First-principles data

Compound, Symmetry, Case, Method, Result
Nb3MoCo8, "P3m1, No. 156", -, PBEsol+DMFT, largest paramagnetic-state d-shell local moment at long times 0.438 μB; largest instantaneous d-shell magnetic moment 1.827 μB
CrSnO4, "I-4m2, No. 119", "(100) face, 3.8 Å thick film", PBEsol+DMFT, largest paramagnetic-state d-shell local moment at long times 1.923 μB; largest instantaneous d-shell magnetic moment 2.312 μB; m*/m_band 3.772
Ti5Co6Cu, "Immm, No. 71", "(001) face, 12.1 Å thick film", PBEsol+DMFT, largest paramagnetic-state d-shell local moment at long times 0.211 μB; largest instantaneous d-shell magnetic moment 1.645 μB; m*/m_band 1.359
Ca2IrInN, P4/mmm, "Rh substituting for Ir, 1 in 6", PBEsol+DMFT, largest paramagnetic-state d-shell local moment at long times 0.043 μB; largest instantaneous d-shell magnetic moment 1.123 μB